- RbNi₁₂CuZn₉Sb₂ (Pmm2): r²SCAN rigidity modulus 41 GPa, Young's modulus E 106 GPa
- MgTa2O4 (Pnnm): r²SCAN rigidity modulus 131 GPa, Young's modulus E 320 GPa
- MgIn₂GeN₄ (I4̄2m): r²SCAN rigidity modulus 70 GPa, Young's modulus E 181 GPa
- AgGaP₂S₆ (C2): r2SCAN+rVV10 rigidity modulus 19 GPa, Young's modulus E 48 GPa
- Ba₄SrNiBi₂ (Pbam): PBEsol rigidity modulus 12 GPa, Young's modulus E 31 GPa
- DyHCl (P4/nmm): r²SCAN rigidity modulus 20 GPa, Young's modulus E 49 GPa
- Mo4Sb2O17 (P-1): r²SCAN rigidity modulus 59 GPa, Young's modulus E 133 GPa
- SrSn₃F₁₂ (P2₁): r²SCAN rigidity modulus 13 GPa, Young's modulus E 31 GPa